First-principles data

otherwise clean germanium (001)-(2×1) surface, reaction H* + H* → H2(g) (recombinative desorption) at the two atoms of one dimer (Ge-H and Sn-H), 2.56 nm² simulation cell / RPBE//r2SCAN+rVV10 (remark: r2SCAN+rVV10 missed its lab check on barriers; the surface rearranged as it relaxed) / activation energy: 1.32 eV / reverse reaction barrier relative to the adsorbed product state: 0.98 eV
amorphous Al2O3, reaction Al-O + H2S → Al-SH + H-O of one molecule with one Al-O bond, at one 1.77 Å bond picked for a low transition state, with the attacked Al bonded to 4 O, and the leaving O to 3 Al at angles of 91° and 138° to the bond / PBE0-D3(BJ) on r2SCAN+rVV10 geometries (remark: the same calculation in r2SCAN+rVV10 missed its lab check on reaction energies; a learned potential made the glass; other bonds change too; the search is unsure in glasses with a metal; the attacked bond doesn't fully break) / reaction energy ΔE referenced to the isolated molecule and the bare glass, negative if favorable: 0.14 eV
reaction Al(CH2CHCH2)(N(CH3)2)2* → Al(CH2CHCH2)(N(CH3)2)* + N(CH3)2* on Al/Co-terminated CoAl(110) / RPBE//rev-vdW-DF2 (remark: this method puts whole depositions too far uphill; the program warned about an electronic state) / surface reaction energy ΔE, each adsorbate in its own cell: 0.24 eV
the reaction CHC(O)CHCO* + O* → CC(O)CHCO* + OH* on Ru(10-11) / rev-vdW-DF2 (remark: not checked against measurements) / surface reaction energy ΔE, each adsorbate in its own cell: 0.20 eV
the reaction Ti(C6H6)2* → Ti(C6H6)* + C6H6* on Al-terminated Al3Ti(110) / harmonic transition-state theory on RPBE//rev-vdW-DF2 (remark: DFT didn't follow the whole path; the reactant is unbound in this method, so this means little) / decadic logarithm of the forward rate coefficient in s⁻¹ at 200 °C: 5.4 / decadic logarithm of the forward rate coefficient in s⁻¹ at 300 °C: 6.8 / decadic logarithm of the forward rate coefficient in s⁻¹ at 400 °C: 7.8
SiClI3(ads) → SiClI2(ads) + I(ads) on NiSi(111) with mixed Ni/Si termination / harmonic transition-state theory on rev-vdW-DF2 (remark: this method missed its lab check on barriers; the saddle is mainly another motion than the bond's breaking) / decadic logarithm of the forward rate coefficient in s⁻¹ at 200 °C: 12.3 / decadic logarithm of the forward rate coefficient in s⁻¹ at 300 °C: 12.4 / decadic logarithm of the forward rate coefficient in s⁻¹ at 400 °C: 12.5 / log10 of the backward rate constant in site⁻¹ s⁻¹ at 300 °C and unit coverages: -4.1 / log10 of the reactive uptake coefficient per gas-surface collision at T = 300 °C: 0.0
cubic Au [Fm-3m], Au-site W impurity at the 60° dislocation (b = 1/2⟨110⟩), 1/2⟨110⟩(111) slip system, dislocation line along ⟨110⟩, one defect every 8.7 Å along the dislocation / RPBE on PBEsol geometries (remark: the same calculation in r2SCAN missed its lab check in other metals; only the best place tried, as it's hardly bound or is repelled) / defect–dislocation binding energy, positive for attraction: -0.01 eV
gas-phase dissociation InMe(NHMe) → In(NHMe) + CH3 / CCSD(T)//ωB97X-D3(BJ) (remark: not checked against measurements) / ΔE_diss(0 K): 0.77 eV
initially bare Mo(100), after adsorbing 15.2 Cl per nm², reaction HCl(g) → Cl(surface) + 1/2 H2(g), 0.79 nm² cell / RPBE//r2SCAN+rVV10 (remark: r2SCAN+rVV10 missed its lab check; a rebuilt layer, which a real surface needn't reach; r2SCAN+rVV10's magnetism here may be an artefact) / integral reaction energy at this coverage, averaged from zero coverage: -0.81 eV
bare rutile TiO2(110), ordered monolayer of the thiol C4H10S (R-SH → RS* + H*, R = butyl, H* on a surface anion), packing density 3.49 molecules/nm², 2 per supercell / optB88-vdW on rev-vdW-DF2 geometries (remark: this kind of calculation missed its lab check; sensitive to the slab's thickness; such changes were mostly too negative; protons moved, so the layer isn't quite the equation's product) / work function shift ΔΦ on coating (vacuum-level step, excluding band bending): -1.27 eV
first transition state in the aqueous cleavage of the Si-O bond of Si(OCH2CH3)3-OCH2CH3 by acid hydrolysis with H3O⁺, 3 further explicit waters, etchant at 1 mol/L, associative path; at this point: Si-O forms and H transfer / B3LYP-D4/C-PCM / r(Si–O_leaving): 1.783 Å / magnitude of the unstable-mode frequency: 177 cm^-1 / Si-O distance (forming bond): 2.320 Å / angle θ between the incipient bond and the bond to the leaving group (LG): 174 °
hexagonal AlN [P63mc], growth-type intrinsic stacking fault (I1) on (0001), 2% biaxial compressive strain in the plane / r²SCAN / expansion normal to the fault plane: 0.023 Å / electron potential energy discontinuity at the fault, positive if higher on the cation-face side: -0.230 eV
cubic TiN [Fm-3m], free-standing [110] nanowire (d = 0.57 nm), 8 atoms/cell, cell formula Ti4N4, 300 K, I ∥ wire axis / r²SCAN (remark: not checked against measurements; magnetic here, unlike the bulk, perhaps spuriously) / G_ball (ΔE_F = -0.2 eV): 2.58 G₀ / G_ball (ΔE_F = -0.1 eV): 2.81 G₀ / G_ball (ΔE_F = +0.1 eV): 1.03 G₀ / G_ball (ΔE_F = +0.2 eV): 1.01 G₀
CHNH* on Si-terminated Mo5Si3(110) / r2SCAN+rVV10//rev-vdW-DF2 (remark: the same calculation in rev-vdW-DF2 missed its lab check) / formation energy referenced to gas-phase CH4, NH3 and H2: 1.06 eV
melt-quenched amorphous InGaZnO4 (quench rate 3 K/ps), In atom (bonded to 6 O at 2.09 to 2.55 Å), no defects, quench #7 / r²SCAN (remark: such values missed their lab check, which had only other elements; a learned potential made the glass) / ¹¹⁵In quadrupole coupling C_Q (eQV_zz/h): 269 MHz / electric field gradient asymmetry parameter: 0.30
gas-phase ligand-exchange reaction AlF3 + BH3 → AlHF2 + BH2F / CCSD(T)//ωB97X-D3(BJ) (remark: not checked against measurements) / ΔH_r(T = 298 K): 22.1 kJ mol⁻¹